Relaxed structures from a DFT study of interstitial B at the 90° Shockley partial in Ge (Fd-3m)

They can include metastable forms and reference structures, such as a clean host or a free molecule. Learned potentials proposed many of the starting structures, and made any amorphous part.

The defect in the dipole's cell (BGe576, charge -2, net moment 1 μB), relaxed in r2SCAN:
577
Lattice="19.6782 -19.7375 0.0104 21.9969 19.7375 -0.0297 0 0 16.0607" pbc="T T T"
Ge 20.516 -16.861 0.011
Ge 22.795 -16.025 0.01
Ge 22.701 -13.568 0.006
Ge 18.069 -12.738 0.004
Ge 24.977 -12.704 0.004
Ge 18.03 -10.269 0.003
Ge 24.943 -10.267 0.002
Ge 20.349 -9.451 0.003
Ge 20.373 -6.987 0.005
Ge 29.548 -6.263 0.013
Ge 8.609 -6.156 0.001
Ge 15.73 -6.157 -0.003
Ge 22.694 -6.165 0.003
Ge 29.637 -3.855 0.026
Ge 15.828 -3.688 -0.001
Ge 22.8 -3.703 0.006
Ge 3.822 -2.886 0.016
Ge 18.2 -2.877 0.001
Ge 25.125 -2.872 0.001
Ge 18.512 -0.424 0.009
Ge 35.96 0.349 0.002
Ge 1.144 0.411 0.035
Ge 20.846 0.417 -0.006
Ge 35.563 2.821 -0.008
Ge 7.681 2.914 -0.007
Ge 21.156 2.87 0.001
Ge 14.36 3.02 0.016
Ge 23.512 3.688 0.001
Ge 16.661 3.773 0.002
Ge 30.691 6.025 -0.015
Ge 16.722 6.21 0.004
Ge 23.62 6.151 -0.003
Ge 25.97 6.947 -0.001
Ge 19.026 7.02 -0.004
Ge 25.988 9.421 -0.008
Ge 12.161 9.472 -0.014
Ge 19.039 9.471 0.001
Ge 28.324 10.235 -0.004
Ge 14.448 10.301 0.022
Ge 21.347 10.288 -0.009
Ge 21.301 12.746 -0.005
Ge 28.289 12.718 -0.014
Ge 16.668 13.642 0.035
Ge 23.611 13.559 -0.014
Ge 23.513 16.02 -0.013
Ge 18.78 16.838 0.03
Ge 31.869 -2.905 0.065
Ge 3.505 -0.419 0.082
Ge 7.952 0.444 0.069
Ge 14.41 12.744 0.063
Ge 36.124 -3.633 0.261
Ge 13.916 0.643 0.273
Ge 11.6 0.649 1.305
Ge 32.709 0.324 1.619
Ge 11.046 3.003 1.841
Ge 12.194 -6.09 1.937
Ge 12.228 -3.584 1.871
Ge 32.096 2.742 1.906
Ge 8.731 7.084 1.936
Ge 17.064 -16.853 2.014
Ge 19.354 -16.017 2.019
Ge 19.245 -13.561 2.013
Ge 26.139 -13.521 1.997
Ge 14.581 -12.725 2.011
Ge 21.543 -12.738 2.011
Ge 14.542 -10.252 2.002
Ge 21.501 -10.283 2.009
Ge 28.397 -10.227 1.981
Ge 9.843 -9.454 2.013
Ge 23.8 -9.454 2.011
Ge 30.715 -9.455 2.005
Ge 16.869 -9.434 2.015
Ge 16.886 -6.964 2.018
Ge 23.815 -7.008 2.012
Ge 30.712 -7.027 2.012
Ge 9.842 -6.942 2.003
Ge 19.225 -6.159 2.016
Ge 26.12 -6.202 2.004
Ge 26.199 -3.76 2.004
Ge 5.028 -3.7 2.029
Ge 19.323 -3.695 2.022
Ge 28.518 -3.027 2.019
Ge 21.668 -2.874 2.012
B 35.121 -2.912 2.025
Ge 7.35 -2.836 2.039
Ge 14.671 -2.819 1.985
Ge 34.94 -0.757 1.965
Ge 28.793 -0.595 2
Ge 21.93 -0.417 2.012
Ge 17.48 0.425 2.037
Ge 24.291 0.393 1.973
Ge 39.378 0.421 1.987
Ge 24.666 2.841 1.999
Ge 4.277 2.885 2.012
Ge 17.719 2.883 2.013
Ge 27.08 3.602 1.988
Ge 20.042 3.71 2.008
Ge 34.37 3.714 1.98
Ge 6.521 3.771 1.978
Ge 13.274 3.901 1.995
Ge 27.153 6.09 1.992
Ge 20.147 6.17 2.003
Ge 34.261 6.174 1.988
Ge 13.303 6.307 2.007
Ge 29.528 6.865 2.012
Ge 22.472 6.991 1.999
Ge 15.609 7.051 2.008
Ge 29.52 9.382 1.994
Ge 15.605 9.481 2.013
Ge 22.498 9.454 1.998
Ge 17.895 10.307 2.002
Ge 24.824 10.267 1.994
Ge 24.791 12.737 1.994
Ge 17.833 12.753 2.001
Ge 20.128 13.573 1.996
Ge 27.114 13.565 1.993
Ge 20.03 16.028 1.99
Ge 22.318 16.844 1.988
Ge 22.023 19.309 1.997
Ge 32.96 -6.076 2.067
Ge 33.127 -3.584 2.082
Ge 15.169 -0.387 2.081
Ge 4.68 0.431 2.088
Ge 7.091 -0.362 2.196
Ge 30.831 0.245 3.065
Ge 11.738 -0.361 3.606
Ge 36.154 -3.633 3.763
Ge 11.125 -2.77 3.906
Ge 35.925 0.369 3.91
Ge 9.893 3.857 3.861
Ge 9.881 6.281 3.919
Ge 20.525 -16.856 4.028
Ge 22.801 -16.015 4.029
Ge 15.757 -13.573 4.018
Ge 22.699 -13.564 4.02
Ge 18.07 -12.745 4.023
Ge 24.985 -12.732 4.015
Ge 11.011 -10.315 4.018
Ge 18.03 -10.28 4.019
Ge 24.942 -10.29 4.013
Ge 20.347 -9.462 4.019
Ge 27.235 -9.468 3.997
Ge 13.34 -9.432 4.002
Ge 20.369 -7.001 4.019
Ge 27.229 -7.044 4.011
Ge 13.349 -6.928 3.981
Ge 29.541 -6.31 4.018
Ge 22.685 -6.177 4.019
Ge 8.68 -6.07 4.022
Ge 15.71 -6.131 4.024
Ge 29.572 -3.908 4.025
Ge 22.781 -3.721 4.017
Ge 15.78 -3.65 4.034
Ge 8.665 -3.546 4.018
Ge 3.793 -2.896 4.026
Ge 18.171 -2.863 4.031
Ge 25.101 -2.916 4.013
Ge 25.3 -0.46 4.013
Ge 3.48 -0.428 4.032
Ge 38.28 -0.424 3.993
Ge 27.62 0.287 3.961
Ge 1.153 0.418 4.011
Ge 20.832 0.42 4.043
Ge 28.202 2.711 4.007
Ge 35.553 2.834 3.974
Ge 14.296 2.909 3.978
Ge 21.161 2.873 4.014
Ge 7.629 3.014 4.012
Ge 30.725 3.301 3.975
Ge 16.607 3.717 4.014
Ge 23.517 3.692 3.999
Ge 37.857 3.696 3.994
Ge 30.697 5.926 4.006
Ge 16.7 6.173 4.011
Ge 23.628 6.16 4.001
Ge 33.01 6.915 3.994
Ge 19.008 6.997 4.008
Ge 25.981 6.958 3.988
Ge 12.167 7.079 4.011
Ge 26.007 9.44 3.993
Ge 12.16 9.498 4.017
Ge 19.028 9.452 4.002
Ge 14.457 10.296 4.013
Ge 21.336 10.275 4.003
Ge 28.349 10.267 3.989
Ge 14.429 12.73 4.01
Ge 21.292 12.733 3.996
Ge 28.337 12.769 3.992
Ge 23.6 13.548 3.997
Ge 16.68 13.641 3.973
Ge 23.492 16.007 3.994
Ge 18.802 16.841 3.96
Ge 18.471 -0.408 4.092
Ge 14.031 0.445 4.061
Ge 31.808 -2.993 4.167
Ge 8.058 0.624 4.298
Ge 31.075 -0.819 5.173
Ge 10.364 0.64 5.343
Ge 35.185 -2.937 5.94
Ge 28.73 -0.716 5.902
Ge 10.929 2.983 5.869
Ge 17.052 -16.864 6.039
Ge 19.346 -16.029 6.039
Ge 19.24 -13.571 6.034
Ge 26.131 -13.515 6.037
Ge 14.563 -12.749 6.021
Ge 21.54 -12.748 6.032
Ge 14.53 -10.27 6.008
Ge 21.493 -10.295 6.03
Ge 28.389 -10.26 5.999
Ge 9.838 -9.46 6.023
Ge 16.861 -9.451 6.023
Ge 23.792 -9.474 6.023
Ge 30.689 -9.463 6.034
Ge 9.838 -6.952 6.027
Ge 16.884 -6.982 6.021
Ge 23.796 -7.032 6.028
Ge 30.685 -7.044 6.043
Ge 19.223 -6.171 6.025
Ge 26.097 -6.242 6.023
Ge 12.186 -6.099 6.005
Ge 26.135 -3.818 6.03
Ge 5.01 -3.723 6.02
Ge 19.327 -3.708 6.026
Ge 12.212 -3.595 5.983
Ge 28.432 -3.103 6.023
Ge 21.671 -2.879 6.026
Ge 7.311 -2.833 6.014
Ge 34.93 -0.471 5.958
Ge 21.939 -0.423 6.039
Ge 24.263 0.413 6.023
Ge 39.417 0.416 5.987
Ge 4.28 2.893 6.026
Ge 17.703 2.878 6.027
Ge 24.642 2.859 6.011
Ge 27.036 3.645 5.983
Ge 34.337 3.647 6.005
Ge 13.238 3.748 5.995
Ge 20.036 3.704 6.02
Ge 6.528 3.788 6.041
Ge 27.132 6.121 5.998
Ge 34.243 6.126 5.995
Ge 13.274 6.194 6.001
Ge 20.143 6.168 6.016
Ge 29.502 6.895 5.973
Ge 8.738 7.046 5.955
Ge 15.576 7.011 6.013
Ge 22.472 6.982 6.009
Ge 22.496 9.445 6.008
Ge 29.509 9.4 5.992
Ge 15.588 9.455 6.014
Ge 17.881 10.297 5.995
Ge 24.823 10.253 6.003
Ge 24.783 12.722 6
Ge 17.834 12.752 5.969
Ge 27.104 13.546 5.997
Ge 20.133 13.562 6.002
Ge 20.001 16.015 5.969
Ge 22.3 16.842 5.991
Ge 22.079 19.317 6.006
Ge 32.988 -6.276 6.065
Ge 32.968 -3.859 6.113
Ge 14.623 -2.817 6.068
Ge 6.809 -0.392 6.123
Ge 4.507 0.424 6.065
Ge 17.304 0.433 6.103
Ge 32.017 2.749 6.086
Ge 14.882 -0.347 6.205
Ge 32.676 0.376 6.484
Ge 10.228 -0.394 7.619
Ge 10.841 -2.809 7.915
Ge 27.788 0.332 7.92
Ge 9.894 3.839 7.91
Ge 20.527 -16.861 8.047
Ge 22.803 -16.022 8.044
Ge 15.744 -13.575 8.036
Ge 22.708 -13.564 8.039
Ge 18.061 -12.744 8.04
Ge 24.984 -12.697 8.037
Ge 11.008 -10.317 8.033
Ge 18.023 -10.277 8.037
Ge 24.953 -10.255 8.034
Ge 13.343 -9.465 8.017
Ge 20.343 -9.456 8.036
Ge 27.254 -9.438 8.009
Ge 13.371 -6.975 7.996
Ge 20.365 -6.993 8.039
Ge 27.27 -6.999 8.028
Ge 8.605 -6.156 8.031
Ge 15.724 -6.163 8.031
Ge 22.686 -6.171 8.036
Ge 29.583 -6.205 8.049
Ge 36.314 -3.783 7.974
Ge 8.518 -3.678 8.025
Ge 15.825 -3.692 8.034
Ge 22.782 -3.709 8.042
Ge 3.811 -2.893 8.041
Ge 18.196 -2.879 8.037
Ge 25.109 -2.894 8.034
Ge 18.507 -0.423 8.047
Ge 25.411 -0.439 7.989
Ge 38.349 -0.44 7.997
Ge 20.84 0.421 8.037
Ge 36.032 0.35 7.962
Ge 28.191 2.788 7.978
Ge 35.54 2.798 8.021
Ge 7.68 2.911 8.023
Ge 21.153 2.875 8.032
Ge 14.36 3.02 8.044
Ge 30.62 3.565 7.999
Ge 23.509 3.692 8.025
Ge 37.839 3.695 8.021
Ge 16.661 3.777 8.03
Ge 30.649 6.066 7.999
Ge 16.72 6.216 8.025
Ge 23.616 6.156 8.021
Ge 9.871 6.261 7.963
Ge 25.968 6.949 8.013
Ge 33.003 6.911 8.001
Ge 12.169 7.036 8.005
Ge 19.023 7.03 8.019
Ge 25.985 9.423 8.015
Ge 12.162 9.456 8.013
Ge 19.033 9.484 8.012
Ge 14.465 10.246 8.039
Ge 28.323 10.23 8.007
Ge 21.346 10.284 8.015
Ge 21.301 12.741 8.011
Ge 28.286 12.715 8.008
Ge 16.717 13.521 8.005
Ge 23.611 13.554 8.011
Ge 23.497 16.014 8.002
Ge 18.891 16.829 8.007
Ge 29.617 -3.762 8.058
Ge 31.938 -2.998 8.148
Ge 3.52 -0.423 8.117
Ge 1.169 0.41 8.075
Ge 7.949 0.441 8.101
Ge 14.44 12.671 8.062
Ge 13.916 0.643 8.303
Ge 32.536 -0.664 8.703
Ge 11.6 0.649 9.334
Ge 34.803 -0.639 9.822
Ge 12.226 -3.582 9.902
Ge 11.046 3.001 9.871
Ge 17.064 -16.863 10.044
Ge 19.355 -16.021 10.05
Ge 19.246 -13.563 10.044
Ge 26.133 -13.533 10.028
Ge 14.509 -12.807 10.04
Ge 21.546 -12.735 10.042
Ge 14.502 -10.309 10.033
Ge 21.507 -10.278 10.039
Ge 28.38 -10.254 10.013
Ge 9.84 -9.452 10.042
Ge 16.84 -9.47 10.046
Ge 30.693 -9.502 10.031
Ge 23.808 -9.442 10.042
Ge 30.683 -7.087 10.04
Ge 23.83 -6.991 10.041
Ge 9.839 -6.94 10.033
Ge 19.212 -6.173 10.049
Ge 26.139 -6.174 10.034
Ge 12.191 -6.089 9.968
Ge 26.226 -3.722 10.039
Ge 35.226 -3.034 10.04
Ge 14.669 -2.817 10.017
Ge 28.729 -0.464 9.992
Ge 21.942 -0.419 10.046
Ge 24.311 0.401 10.021
Ge 39.391 0.411 10.018
Ge 4.279 2.877 10.044
Ge 17.72 2.892 10.044
Ge 24.657 2.853 10.029
Ge 34.18 3.504 10.011
Ge 27.057 3.627 10.022
Ge 20.043 3.721 10.043
Ge 6.52 3.762 10.01
Ge 13.276 3.897 10.025
Ge 34.165 6.03 10.008
Ge 27.134 6.11 10.02
Ge 20.142 6.185 10.035
Ge 13.305 6.301 10.037
Ge 29.497 6.909 10.03
Ge 15.613 7.039 10.041
Ge 22.472 6.992 10.032
Ge 8.723 7.063 9.967
Ge 29.507 9.411 10.021
Ge 15.613 9.465 10.05
Ge 22.493 9.456 10.03
Ge 17.901 10.296 10.035
Ge 24.822 10.265 10.024
Ge 17.854 12.739 10.036
Ge 24.784 12.735 10.026
Ge 20.146 13.555 10.028
Ge 27.109 13.559 10.022
Ge 20.039 16.003 10.023
Ge 22.321 16.837 10.021
Ge 22.034 19.303 10.029
Ge 16.869 -6.989 10.05
Ge 32.978 -6.312 10.104
Ge 32.969 -3.902 10.138
Ge 5.012 -3.706 10.059
Ge 19.317 -3.704 10.056
Ge 21.665 -2.877 10.052
Ge 28.54 -2.929 10.067
Ge 7.338 -2.838 10.07
Ge 15.168 -0.384 10.114
Ge 4.682 0.425 10.126
Ge 17.478 0.432 10.073
Ge 31.698 2.755 10.069
Ge 7.091 -0.364 10.23
Ge 31.026 0.358 10.244
Ge 11.737 -0.359 11.636
Ge 11.121 -2.768 11.935
Ge 35.817 0.338 11.906
Ge 9.893 3.851 11.893
Ge 15.74 -13.591 12.04
Ge 22.701 -13.564 12.05
Ge 18.058 -12.754 12.047
Ge 24.986 -12.731 12.045
Ge 11.01 -10.318 12.045
Ge 18.027 -10.287 12.047
Ge 24.944 -10.286 12.044
Ge 20.347 -9.461 12.047
Ge 27.234 -9.465 12.027
Ge 13.335 -9.436 12.031
Ge 20.376 -6.998 12.048
Ge 27.233 -7.036 12.041
Ge 13.346 -6.93 12.01
Ge 29.542 -6.304 12.039
Ge 22.695 -6.165 12.048
Ge 8.66 -3.546 12.047
Ge 25.381 -0.427 12.05
Ge 38.215 -0.439 11.973
Ge 35.507 2.809 11.998
Ge 14.296 2.911 12.012
Ge 21.167 2.876 12.048
Ge 7.63 3.009 12.044
Ge 16.608 3.721 12.05
Ge 23.525 3.692 12.044
Ge 37.825 3.677 12.007
Ge 23.627 6.16 12.037
Ge 9.88 6.273 11.95
Ge 33.008 6.909 12.027
Ge 19.006 7.009 12.049
Ge 25.979 6.96 12.032
Ge 12.167 7.067 12.041
Ge 26.003 9.442 12.03
Ge 12.158 9.482 12.046
Ge 21.335 10.274 12.043
Ge 28.344 10.273 12.03
Ge 21.288 12.732 12.046
Ge 28.333 12.773 12.026
Ge 23.597 13.545 12.037
Ge 23.472 16.004 12.044
Ge 18.89 16.841 12.037
Ge 20.529 -16.859 12.056
Ge 22.804 -16.016 12.057
Ge 8.676 -6.068 12.052
Ge 15.707 -6.133 12.054
Ge 29.573 -3.898 12.056
Ge 36.315 -3.763 12.113
Ge 15.779 -3.65 12.064
Ge 22.806 -3.707 12.051
Ge 31.819 -3.027 12.12
Ge 3.779 -2.902 12.064
Ge 18.171 -2.863 12.062
Ge 25.132 -2.883 12.051
Ge 3.475 -0.434 12.069
Ge 18.48 -0.406 12.122
Ge 27.728 0.335 12.065
Ge 1.147 0.412 12.051
Ge 14.029 0.448 12.093
Ge 20.846 0.421 12.078
Ge 28.178 2.783 12.06
Ge 30.612 3.578 12.107
Ge 30.65 6.072 12.068
Ge 16.7 6.177 12.052
Ge 19.021 9.468 12.056
Ge 14.468 10.25 12.065
Ge 14.443 12.669 12.097
Ge 16.711 13.537 12.062
Ge 8.059 0.62 12.332
Ge 31.285 -0.655 12.435
Ge 10.365 0.64 13.376
Ge 29.084 -0.644 13.889
Ge 10.93 2.982 13.902
Ge 17.044 -16.865 14.049
Ge 14.568 -12.743 14.046
Ge 14.534 -10.265 14.035
Ge 28.387 -10.263 14.027
Ge 16.89 -6.978 14.049
Ge 26.127 -6.187 14.049
Ge 12.187 -6.095 14.033
Ge 12.212 -3.592 14.01
Ge 7.311 -2.833 14.045
Ge 34.92 -0.474 14.011
Ge 39.346 0.405 14.002
Ge 32.022 2.772 14.03
Ge 13.238 3.749 14.029
Ge 34.337 3.656 14.036
Ge 34.252 6.131 14.031
Ge 13.273 6.196 14.037
Ge 8.737 7.044 13.983
Ge 22.473 6.981 14.047
Ge 22.496 9.445 14.046
Ge 29.505 9.423 14.046
Ge 24.823 10.252 14.041
Ge 24.783 12.722 14.039
Ge 27.104 13.546 14.034
Ge 22.033 19.315 14.03
Ge 19.341 -16.031 14.057
Ge 19.239 -13.57 14.057
Ge 26.13 -13.517 14.066
Ge 21.541 -12.742 14.058
Ge 21.501 -10.284 14.057
Ge 9.841 -9.454 14.054
Ge 23.803 -9.453 14.051
Ge 30.688 -9.468 14.057
Ge 16.865 -9.447 14.05
Ge 30.678 -7.053 14.065
Ge 23.822 -7.002 14.055
Ge 9.84 -6.948 14.054
Ge 19.229 -6.166 14.053
Ge 32.967 -6.245 14.1
Ge 32.917 -3.824 14.131
Ge 5.01 -3.723 14.054
Ge 19.336 -3.704 14.053
Ge 26.213 -3.744 14.063
Ge 28.535 -3.021 14.07
Ge 21.683 -2.874 14.056
Ge 35.154 -2.933 14.138
Ge 14.623 -2.814 14.096
Ge 21.975 -0.42 14.067
Ge 4.506 0.423 14.096
Ge 17.306 0.433 14.13
Ge 24.313 0.405 14.069
Ge 32.646 0.371 14.073
Ge 4.279 2.891 14.055
Ge 17.705 2.877 14.059
Ge 24.657 2.856 14.059
Ge 27.05 3.647 14.068
Ge 20.038 3.704 14.052
Ge 6.527 3.786 14.07
Ge 27.131 6.123 14.05
Ge 20.144 6.167 14.05
Ge 29.49 6.93 14.066
Ge 15.576 7.01 14.061
Ge 15.587 9.455 14.081
Ge 17.877 10.302 14.071
Ge 17.826 12.76 14.096
Ge 20.126 13.568 14.054
Ge 19.991 16.022 14.084
Ge 22.292 16.844 14.06
Ge 6.808 -0.393 14.156
Ge 14.883 -0.345 14.233
Ge 10.229 -0.394 15.651
Ge 10.845 -2.809 15.944
Ge 31.307 -0.511 15.869
Ge 27.925 0.289 15.932
Ge 9.895 3.845 15.941
Ge 13.353 -9.453 16.045
Ge 27.24 -9.453 16.036
Ge 13.376 -6.966 16.023
Ge 25.484 -0.424 16.044
Ge 38.296 -0.428 16.037
Ge 28.259 2.758 16.04
Ge 30.708 3.505 16.031
Ge 37.858 3.701 16.033
Ge 9.872 6.268 15.995
Ge 33.028 6.932 16.035
Ge 12.169 7.049 16.038
Ge 15.755 -13.565 16.06
Ge 11.016 -10.303 16.061
Ge 27.243 -7.024 16.053
Ge 8.522 -3.678 16.054
